Calculated properties

Crystal, Case, Theory, Remark, "E_t − E_v (+2/+1), a-Si₃N₄ [eV]"
near-interfacial O_i defect in a SiO₂/Si₃N₄ stack, "1.9 Å into the amorphous SiO2 from interface 1, bonded to 2 Si at charge +2, bonded to 2 Si at charge -2", TASK, one site in one model; one charge is only metastable; includes a wider rearrangement of the stack; the defect moves or rebonds away from this site; not converged with the cell's size; the same calculation in HSE06 missed its lab check, -0.30